Calculated properties

Compound & Space group & Case & Method & Result \\
\hline
TaB2F8 & C2/m & - & r²SCAN+D3(BJ) & N(E) within ~0.4 eV of E$_{F}$ 0.424 states/eV per atom \\
Sc$_{4}$WMn$_{5}$ & P4/mmm & no spin & PBEsol & cell volume per atom 15 Å³/atom \\